First-principles data

We ran DFT-PBEsol on RuCoNi3Al5 (Amm2) (remark: doubtful: it includes the strain energy of another functional's geometry) and found that its heat of formation is -0.6 eV per atom. When Pb2HfTiO6 (Amm2) is calculated with mBJ, the hole effective mass (harmonic mean over directions) is 0.658 m₀.